Simulation summary

Calculations on an atomic H adsorbate on the (111)-oriented surface of Co [Fm-3m, No. 225] (unreconstructed, with the B step (close-packed, with a triangular microfacet), on the vicinal (332) surface with terraces 11.3 Å wide, one H per 7.3 Å of step, with H in the terrace's middle, in an fcc hollow, bonded to 3 Co of the terrace) with PBEsol yield a magnetic moment of H of 0.0 μB.